Cu4Pt3 [R3, no. 146] by MACE-MPA-0 (machine-learned potential) -> cell volume per atom 13.7 Å^3/atom
AlCu2BS4 [I-4, no. 82] by HSE06 hybrid DFT -> cell volume per atom 16.4 Å^3/atom